First-principles data

formula, symmetry, method, alloy formation energy referenced to the P43212 phases of silicon and tin [meV/atom]
triclinic tin silicide SnSi3, No. 1, MACE-MPA-0 (machine-learned potential), 99.43